Simulation summary

1. monoclinic MnPO₄ in #15: r2SCAN+U D_calc 3.76 g/cc; vs lab value: MnPO4 (purpurite, Pnma): density 3.4 g/cm³
2. orthorhombic La₂ScO₄ in #64: GGA-PBE D_calc 6.11 g/cc, decomposition energy (negative if stable) 133 meV/atom, atomization energy per atom 6.77 eV per atom, total DOS at the Fermi energy 0.45 per eV per atom
3. xenotime-type ScAsO₄: GGA-PBE D_calc 4.27 g/cc, decomposition energy (negative if stable) -130 meV/atom, atomization energy per atom 5.49 eV per atom
4. orthorhombic Th₂Se₃S in #31: r2SCAN+rVV10 D_calc 8.27 g/cc, atomization energy per atom 6.11 eV per atom
5. cubic YAu₂Sn in #225: r²SCAN D_calc 11.65 g/cc, atomization energy per atom 4.26 eV per atom, total DOS at the Fermi energy 0.31 per eV per atom
6. orthorhombic KGa in #62: r²SCAN D_calc 2.52 g/cc, decomposition energy (negative if stable) 74 meV/atom, atomization energy per atom 1.96 eV per atom, total DOS at the Fermi energy 0.27 per eV per atom
7. Tl3CaBr5 in Pnma, no spin: r2SCAN+rVV10 D_calc 5.56 g/cc, atomization energy per atom 3.18 eV per atom
8. orthorhombic K₆BiH₂Br in #31: r2SCAN+rVV10 D_calc 2.83 g/cc, decomposition energy (negative if stable) 15 meV/atom, atomization energy per atom 2.13 eV per atom
9. orthorhombic CsGeF₅ in #20: GGA-PBE D_calc 3.72 g/cc, atomization energy per atom 4.10 eV per atom
10. hexagonal Na₂LiPt₃ in #194: r²SCAN D_calc 10.24 g/cc, decomposition energy (negative if stable) -44 meV/atom, atomization energy per atom 3.94 eV per atom, total DOS at the Fermi energy 0.22 per eV per atom
11. Sc2Zr2CuP4 in P-6m2: r²SCAN D_calc 4.83 g/cc, decomposition energy (negative if stable) 28 meV/atom, atomization energy per atom 5.51 eV per atom, total DOS at the Fermi energy 0.32 per eV per atom
12. orthorhombic CsCr₂F₆ in #19: r2SCAN+U D_calc 3.59 g/cc, decomposition energy (negative if stable) 41 meV/atom